DFT results

Crystal  Case  Method  Remark  C 1s core-electron binding energy shift (ΔCEBE) relative to C attached to 3 H and one N in gaseous Sn(N(CH3)2)4 [eV]
dehydrated amorphous SiO2 with strained, exposed Si sites and 1.4 free OH/nm²  C atom (bonded to 3 H and N; one of 8 alike) of intact adsorbed Sn(NMe2)4, surface concentration Γ = 0.69 nm⁻²  PBEsol ΔSCF on r2SCAN+rVV10 geometries  not checked against measurements; one small patch, and a learned potential made the glass; the surface is metastable, as it has a lower form  0.68